Crystal	Space group	Functional	Electron effective mass [m_e]
CaZn3SeTeS2	Pmm2	hybrid DFT (HSE06)	0.22
MgPb3SnTe5	R3m	hybrid DFT (HSE06)	0.15
Ba3Hf2S8Sr	C2	DFT (r2SCAN)	2.05
CaMgSe2	R3m	DFT (r2SCAN)	0.25
B2PbSSe3	C2	DFT (PBEsol)	0.34
IrRbS2	P-3m1	hybrid DFT (HSE06)	0.43
ordered Mg0.5Zn0.5Se	R-3m	DFT (r2SCAN)	0.23
BaCaLi2P2	P-3m1	DFT (r2SCAN)	0.49